Calculated properties

When a single Cu adatom at a close-packed step, with Ni in every second site of its edge, of Cu(100) is calculated with DFT (PBEsol) (remark: the added element's arrangement is assumed), the E_step − E_terrace (adatom at the lower step edge) is -0.533 eV.
We ran r2SCAN+rVV10 on one adsorbed Rh atom at a B-type step (triangular microfacet) of Rh(111) with an alternating Rh–Mg step edge (remark: the adatom is metastable, as it's lower once it enters or rearranges the surface; the slab's magnetism may be an artefact; the added element's arrangement is assumed) and found that its E_step − E_terrace (adatom at the lower step edge) is -0.812 eV.